## hexagonal CsKPdSi2 (cesium potassium palladium silicide) in P-6m2, no. 187
r²SCAN results
theoretical lowest direct bandgap: 0.645 eV

## cubic potassium hexafluorotantalate(V) in Fm-3m, no. 225, at the lattice parameters of TlTaF6
r2SCAN0 results
theoretical lowest direct bandgap: 9.866 eV